r2SCAN gives Cd2SnSiN4 (I-4) a θ<sub>D</sub> from elastic constants of 451.1 K.
PBEsol predicts that Pd<sub>5</sub>NiGeSi<sub>2</sub> (Amm2, no. 38) has a θ<sub>D</sub> from elastic constants of 318.7 K.